DFT results

* alpha-MoSi$_{2}$ (space group I4/mmm, #139), +1.5% biaxial strain in the (110) plane: MACE-MPA-0 (machine-learned potential) lowest zone-centre optic mode frequency (negative when imaginary) 230.2 cm^-1
* rhombohedral HgCl$_{2}$ (space group R$\bar{3}$m, #166): LDA lowest zone-centre optic mode frequency (negative when imaginary) 71.80 cm^-1
* tetragonal CoNiAl$_{2}$ (space group P4/mmm, #123), at 3 GPa: EAM (force field) lowest zone-centre optic mode frequency (negative when imaginary) 177.6 cm^-1
* WS$_{2}$, freestanding sheet: rVV10 lowest zone-centre optic mode frequency (negative when imaginary) 277.9 cm^-1
* ScYAl2O6 (space group R32): SevenNet-l3i5 (machine-learned potential) lowest zone-centre optic mode frequency (negative when imaginary) -187.2 cm^-1
* tetragonal Mg$_{2}$PdZn (space group P4/mmm, #123): PBEsol lowest zone-centre optic mode frequency (negative when imaginary) 98.40 cm^-1
* hexagonal ordered W$_{0.5}$Mo$_{0.5}$SSe (space group P$\bar{6}$m2, #187): PBE+D3(BJ) lowest zone-centre optic mode frequency (negative when imaginary) 32.58 cm^-1
* trigonal GaAlNP (space group P3m1, #156), +1.6% biaxial strain in the (0001) plane: LDA lowest zone-centre optic mode frequency (negative when imaginary) 76.09 cm^-1
* rhombohedral Mg$_{2}$PBr (space group R$\bar{3}$m, #166): MACE-MPA-0 (machine-learned potential) lowest zone-centre optic mode frequency (negative when imaginary) -44.28 cm^-1
* cubic SrB$_{6}$ (space group Pm$\bar{3}$m, #221), -0.8% uniaxial strain along [110]: PBEsol lowest zone-centre optic mode frequency (negative when imaginary) 157.1 cm^-1
* monoclinic ordered Sn$_{0.5}$GeSi$_{1.5}$N$_{4}$ (space group Pm, #6), +2% uniaxial strain along [001], other dimensions held: PBE lowest zone-centre optic mode frequency (negative when imaginary) 90.12 cm^-1, mean clamped-ion dielectric constant 5.041, long-wavelength refractive index n$_{∞}$ averaged over polarisation directions 2.245
* rhombohedral MgPbSSe (space group R3m, #160), -0.8% biaxial strain in the (11-20) plane: PBE lowest zone-centre optic mode frequency (negative when imaginary) 67.12 cm^-1
* monoclinic NaInW$_{2}$O$_{8}$ (space group P2, #3): PET-OMAD-S+D3(BJ) (machine-learned potential) lowest zone-centre optic mode frequency (negative when imaginary) 84.12 cm^-1
* zinc-blende GaAs (space group F-43m), +4.5% shear strain between [110] and [001]: PBEsol lowest zone-centre optic mode frequency (negative when imaginary) 256.5 cm^-1
* AlTaRuCo5 (space group Pmm2): MACE-MPA-0 (machine-learned potential) lowest zone-centre optic mode frequency (negative when imaginary) 89.04 cm^-1
* wurtzite MgTe (space group P63mc), +1% uniaxial strain along [1-100]: PBEsol lowest zone-centre optic mode frequency (negative when imaginary) 36.30 cm^-1, mean clamped-ion dielectric constant 5.575, long-wavelength refractive index n$_{∞}$ averaged over polarisation directions 2.361